DFT results

Crystal  Symmetry  Case  experimental value  Theory  Remark  Electron affinity (EA) [eV]
SnPtS$_{4}$  P2/m, #10  isolated sheet, thickness of 3 layers  -  DFT (LDA)  -  5.2
MoWSe4  C2/m  sheet, 1 layer  -  rev-vdW-DF2  -  3.7
YNbO4  P2/c  (001) surface, 7.9 Å film  -  AM05  -  3.5
Zn$_{2}$SeTe  P3m1, #156  (11-20) slab, thickness t = 4.1 Å  -  PW91  -  2.7
NaNO$_{2}$  Imm2, #44  (100) slab, thickness t = 7.1 Å  -  DFT (PBEsol)  -  3.2
Bi$_{2}$Sb$_{2}$Se$_{3}$S$_{3}$  -  isolated sheet  -  DFT (LDA)  -  5.5
SnGe$_{3}$Se$_{2}$Te$_{2}$  Cm, #8  (010) slab, thickness t = 8.2 Å  -  DFT (PBEsol)  -  4.1
rutile SnO$_{2}$  P4$_{2}$/mnm, #136  (100) slab, thickness t = 7.1 Å  SnO2 (P42/mnm): electron affinity 4.5 eV  HSEsol  -  6.2
chalcopyrite CuAlSe2  I-42d  (110) surface, 7.9 Å film  -  DFT (PBEsol)  -  4.0
MgHgSe$_{2}$  P3m1, #156  (11-20) slab, thickness t = 6.4 Å  -  HSE06@PBE  -  3.7
Cd$_{5}$S$_{2}$Se$_{2}$Te  I-4m2, #119  (100) slab, thickness t = 4.3 Å  -  HSEsol  -  3.6
Sb$_{2}$OS$_{2}$  C2/m, #12  isolated sheet, 1 monolayer  -  HSE06@PBE  -  3.1
In$_{5}$GaSe$_{6}$  -  isolated sheet  -  DFT (PBE)  doubtful  4.5
rock-salt PbTe  -  (001) slab, thickness t = 16.1 Å  PbTe (cubic, Fm-3m): electron affinity 4.6 eV (298 K)  SCAN  -  3.7
PbCl2-type ThS$_{2}$  Pnma, #62  (001) slab, thickness t = 8.6 Å  -  PBE0  -  3.1
CuPt-ordered In2PAs  R3m  (11-20) surface, 4.2 Å film  -  hybrid DFT (HSE06)  -  3.3
Cd$_{3}$HgTe$_{4}$  Cm, #8  (010) slab, thickness t = 9.2 Å  -  DFT (PBEsol)  -  3.9
wurtzite AlN  -  (10-10) slab, thickness t = 8.1 Å  AlN (P63mc): electron affinity 1.9 eV  DFT (LDA)  -  3.2
HfO$_{2}$  -  (100)-oriented film, approx. thickness 9 Å, Ti instead of the outermost Hf  -  DFT (LDA)  -  4.6
Ta2O5  Cmmm  (010) surface, 13.0 Å film  Ta2O5 (phase not stated): electron affinity 3.3 eV  LAK  -  4.3
HfZrO$_{4}$  P2$_{1}$/m, #11  (010) slab, thickness t = 7.2 Å  -  DFT (PBE)  -  2.3
SnGeN2  Ima2  (010) surface, 7.8 Å film  -  DFT (PBE)  -  3.5
InGaSTe  -  sheet  -  DFT (LDA)  doubtful  4.2
zinc-blende AlAs  F-43m  (110) surface, 10.0 Å film  AlAs (F-43m): electron affinity 3.5 eV (300 K)  hybrid DFT (HSE06)  -  4.3